Calculated properties

According to a mean-field microkinetic model on optB88-vdW//rev-vdW-DF2 (worse than guessing on published processes), thermal ALD of TiAl on Al-terminated γ-TiAl(110) from TiCpCl3, then Al(CH3)3, then H2 (doses: 10 Pa for 2 s then 100 Pa for 10 s then 100 Pa for 10 s, with 5 s purges) (remark: this model missed its lab check; the model has no sink for the precursor's carbon, so any that stays limits growth; saturation is unsure, as dense layers rebuild the surface; no growth of TiAl, with solid C favoured; that may be false, as this functional puts deposition too far uphill; not yet steady) has a net Al growth per cycle (400 °C) of 0.34 atoms/nm² and a net Ti growth per cycle (400 °C) of 0.00 atoms/nm².

At the a mean-field microkinetic model on r2SCAN+rVV10//rev-vdW-DF2 (worse than guessing on published processes) level, Al3Sc-on-Al3Sc(111) thermal ALD (Al/Sc-terminated starting surface, ScI3 pulse, then AlCl3 pulse, then H2 pulse) (doses: 10 Pa for 2 s then 100 Pa for 10 s then 100 Pa for 10 s, with 5 s purges) (remark: this model missed its lab check; saturation is unsure, as dense layers rebuild the surface; no growth of Al3Sc, with solid ScCl3 favoured; that may be false, as this functional puts deposition too far uphill; not yet steady) shows a net Al growth per cycle (200 °C) of 0.00 atoms/nm² and a net Sc growth per cycle (200 °C) of 0.00 atoms/nm².

According to a mean-field microkinetic model on r2SCAN+rVV10//rev-vdW-DF2 (worse than guessing on published processes), the thermal ALD recipe for CoAl with Co(CH2CHCH2)(CO)3 first, Al(N(CH3)2)3 second and H2 third on (110)-oriented, Al/Co-terminated CoAl (doses: 10 Pa for 2 s then 100 Pa for 10 s then 100 Pa for 10 s, with 5 s purges) (remark: this model missed its lab check; growth from the precursor alone may be false; the model has no sink for the precursor's carbon, so any that stays limits growth; the slab's lower magnetic state isn't used; no growth of CoAl, with solid Al2O3 favoured; that may be false, as this functional puts deposition too far uphill; not yet steady) has a net Al growth per cycle (100 °C) of 0.00 atoms/nm² and a net Co growth per cycle (100 °C) of 0.016 atoms/nm².

According to a mean-field microkinetic model on optB88-vdW//rev-vdW-DF2 (worse than guessing on published processes), thermal ALD of RuAl on Al-terminated RuAl(100) using Ru3(CO)12 followed by AlH3(N(CH3)3) (doses: 10 Pa for 2 s then 100 Pa for 10 s, with 5 s purges) (remark: this model missed its lab check; growth from the precursor alone may be false; the model has no sink for the precursor's carbon, so any that stays limits growth; some by-products' volatility is assumed; no growth of RuAl, with solid C favoured; that may be false, as this functional puts deposition too far uphill; not yet steady) has a net Al growth per cycle (100 °C) of 0.0070 atoms/nm² and a net Ru growth per cycle (100 °C) of 0.00 atoms/nm².